Calculated properties

4H-SiC, substitutional Nb impurity at the C site (Nb_C), 4H polytype, quasi-cubic (k) C site, charge +2, 1 unpaired electron, Nb relaxed off the site by PBEsol (partly with r²SCAN force constants) + T-matrix (remark: not checked against measurements; the defect's scattering is probably a little low; a charged defect's resonance can depend on the cell's size; leaves out scattering by the defect's spin or reorientation; from a small supercell, whose images affect the defect strongly) => lowest resonant phonon-scattering frequency (sharp or broad, from the scattering phase shifts) 4.2 THz